Computed values

At the r2SCAN with half a core hole level, an O atom (neighbours In at 2.06 Å (which has 6 O), In at 2.07 Å (5 O), In at 2.09 Å (5 O)) in InGaZnO4 (amorphous, quench rate = 3 K/ps) (defect-free, quenched sample 2, 1 eV broadening, energy scale calibrated to ZnO's measured peak) (remark: such values missed their lab check; a learned potential made the glass) shows a X-ray absorption peak energy Ep (O K edge, 5th of 5 peaks) of 546.5 eV.